compound & symmetry & case & theory & remark & isotropic ⁹¹Zr hyperfine coupling a [MHz] \\
\hline
monoclinic zirconium(IV) oxide & P2$_{1}$/c & Cl$_{\mathrm{O}}$-Sc$_{\mathrm{Zr}}$ complex, charge -1, spin 1/2, on the O site with 3 Zr at a mean 2.09 Å, about C1 symmetry, nucleus: Zr with 7 O at 2.05 to 2.30 Å, 3.29 Å from the atom with the most spin & DD-PBE0 on HSE06 geometries & hardly checked against measurements for such a metal; much of the isotropic part may be the PAW potential's error; the isotropic part is numerically unsure by about 3 MHz; the orbital term is left out, and may be large; the isotropic part lacks core polarization & 5.69 \\
ordered Hf$_{0.5}$Zr$_{0.5}$O$_{2}$ & Pc & point defect Cr$_{\mathrm{Hf}}$, polar orthorhombic phase, Hf and Zr in alternate (001) planes, charge -1, spin 3/2, about C1 symmetry, nucleus: Zr with 7 O at 2.04 to 2.27 Å, 3.36 Å from the atom with the most spin & DFT-HSE06 & hardly checked against measurements for such a metal; the isotropic part is numerically unsure by about 3 MHz; the isotropic part lacks core polarization & -2.43 \\